Computed values

Within transition-state theory on r2SCAN+rVV10, the reaction Ru(EtCp)2 → C14H17Ru* + H* (by C-H scission; Ru(EtCp)2 = bis(ethylcyclopentadienyl)ruthenium) at a full inhibitor layer of trimethoxy(propyl)silane (bound by Si(nPr)(OMe)3 → SiC5H13O2* + CH2O* + ½ H2; 2.0 per nm²) on bare (110) face of tungsten (1.48 nm² cell, gas at 10 Pa) (remark: not checked against measurements; assumes that the H is carried off; the inhibitors move aside, over an unknown barrier; with estimated vibrations) is found to have a log10 of the net rate per site in s⁻¹, ignoring competing reactions (150 °C) of -2.9, a log10 of the net rate per site in s⁻¹, ignoring competing reactions (250 °C) of -2.7 and a log10 of the net rate per site in s⁻¹, ignoring competing reactions (350 °C) of -2.5. Within B2GP-PLYP-D3(BJ)//ωB97X-D3(BJ), gaseous Ti(NMe2)2(OH) (name: bis(dimethylamido)(hydroxo)titanium) (remark: not checked against measurements; a ground state's spin is unsure) is found to have an adiabatic electron affinity of -0.16 eV and an anion vertical detachment energy of 0.12 eV. MoO2Cl2 adsorbed on a full inhibitor layer of butanal (bound by butanal + H* → C4H9O*; 3.0 per nm²), less one molecule per cell, on hydroxylated m-ZrO2(-111) with 4.5 bridging OH/nm² (1.33 nm² cell) was studied in HSE06-D3(BJ)//r2SCAN+rVV10 (remark: not checked against measurements), where its molecular adsorption energy (negative if bound) equals -2.51 eV. Within r2SCAN+rVV10, the removal of one surface atom as CuH(g) on Cu(111) + 4.6 H/nm² (adsorbed on the bare surface) (0.66 nm² cell) (remark: not checked against measurements; an upper bound) is found to have a removal energy (at the easiest site found, with any ligands taken from the surface) of 4.64 eV. Hf on C's site in 3C-SiC (F-43m) (neutral, Hf relaxed off the site, like an interstitial beside a vacancy, 1e20 defects/cm³) was studied in PBEsol (partly with r2SCAN force constants) + T-matrix and Boltzmann transport (remark: the same calculation in r2SCAN missed its lab check; may not be converged in the phonon mesh; from a small supercell, whose images affect the defect strongly), where its lattice thermal conductivity at 300 K (with only the defect's mass change) equals 157 W/(m K) and its lattice thermal conductivity at 300 K (with only the defect's force-constant change) equals 181 W/(m K). SiMe3Cl adsorbed on hydroxylated monoclinic HfO2(-111), with 2.3 terminal OH and 2.3 bridging OH per nm² (coverage 0.76 per nm², intact) was studied in r2SCAN+rVV10 (remark: at best metastable, as a reacted form is lower in r2SCAN+rVV10), where its shortest bond from adsorbate Cl to surface Hf equals 2.85 Å and its largest change in Si-Cl bond length on adsorption equals 0.059 Å. gaseous HfCl3(OSiMe3)⁺ (doublet, cation of: trichloro(trimethylsiloxo)hafnium) was studied in ωB97X-D3(BJ), where its shortest Hf-Cl distance (center to ligand) equals 2.305 Å, its longest Hf-Cl distance (center to ligand) equals 2.317 Å, its Hf-O distance equals 1.970 Å, its smallest Cl-Hf-Cl angle equals 112 degrees, its largest Cl-Hf-Cl angle equals 113 degrees and its smallest Cl-Hf-O angle equals 102 degrees. Within r2SCAN+rVV10, TiCl4 on GaN(10-10) with NH2 on all top Ga sites and H on all top N sites, one per site (coverage 1.01 per nm², intact) is found to have a deformation energy of the surface of 1.10 eV, a deformation energy of the adsorbate of 1.31 eV, an interaction energy of the deformed adsorbate and surface of -4.31 eV, a nonlocal dispersion term of the adsorption energy of -0.50 eV, a zero-point energy change on adsorption of 0.02 eV and a highest harmonic wavenumber of the adsorbate of 409 cm-1.